Au3Ag (010) in #12, 4.3 Å film; PBEsol (remark: doubtful); density of states N(E) averaged over approximately E_F ± 0.2 eV: 0.427 states/eV per atom
TaNbAs4 (010) in #8, 10.1 Å film; r²SCAN (remark: doubtful); work function: 4.58 eV